Calculated properties

A nearest-neighbor Ga(Zr)–La(Zr) pair in monoclinic zirconia (space group P2_1/c) (charge -1, spin 1/2, about C1 symmetry, nucleus: Zr with 7 O at 2.02 to 2.34 Å, 2.14 Å from the atom with the most spin) was studied in DFT-HSE06 (remark: this charge is never the stable one), where its quadrupolar coupling constant of ⁹¹Zr equals -28.2 MHz, its EFG asymmetry (Vxx − Vyy)/Vzz equals 0.25, its spin density integrated over the atom's Voronoi cell equals -0.002 electrons, its spin-up minus spin-down s occupation in the atom's PAW sphere equals -0.001 electrons and its d-orbital spin population in the atom's PAW sphere equals -0.002 electrons.